[r2SCAN+rVV10] Ta in place of Hf paired with N in place of O at the 180° domain wall on (100) in polar orthorhombic (Pca21) HfO2, with the tetragonal pattern reversed and the polar layers in register, charge 0, defect at (0, 0, 0) and (0.25, -0.25, 0.25) of the non-polar parent's cell, 3-fold O site, one defect per 51 Å² of wall: shortest bond of N (in its preferred domain) = 1.91 Å, Bader charge of N (in its preferred domain) = -1.61 e